ordered MoSe₁.₅Te₀.₅ (P3m1, trigonal), under biaxial strain of -1.2% in the (0001) plane by PBE+D3(BJ) → mean electron effective mass 0.56 m_e
MgGeO3 (C2/m), -3% biaxial strain in the (001) plane by DFT (PBEsol) → mean electron effective mass 0.33 m_e
CdMg3S3Se (P3m1) by GLLB-SC → mean electron effective mass 0.28 m_e
ordered Ge₀.₂Si₀.₈C (P3m1, trigonal) by GFN1-xTB (tight binding) → mean electron effective mass 0.71 m_e
ordered Ge₁.₅Si₁.₅N₄ (P-6, hexagonal), +1.6% (0001) biaxial strain, out-of-plane dimension fixed by DFT (PBEsol) → mean electron effective mass 0.35 m_e
Li₂TeO₃ (Cc, monoclinic), +1% (100) biaxial strain, out-of-plane dimension fixed by DFT (LDA) → mean electron effective mass 0.88 m_e
Al5P2As3 (Imm2) by WC (remark: doubtful) → mean electron effective mass 0.33 m_e
ordered W₀.₂₅Mo₀.₇₅S₀.₅Se₁.₅ (Cm, monoclinic), under biaxial strain of -1.5% in the (100) plane by r2SCAN+D3(BJ) (remark: doubtful) → mean electron effective mass 0.53 m_e